Crystal; Case; Functional; Remark; Average length of the stretching bonds [Å]
OH-terminated α-cristobalite SiO2(101) with 4.9 single Si-OH groups per nm²; band of the Hf-Cl stretch of Cl bonded to Hf (one mode per cell) at the reacting site after the step Zr-O-H* + HfCl4 → Zr-O-HfCl3* + HCl (earlier: ZrCl4 binds at O-H and loses Cl as HCl, then H2O replaces the grafted group's Cl with OH, releasing HCl (three times)), computational cell 1.6 nm² in area; PBEsol; the product may have lower forms; 2.387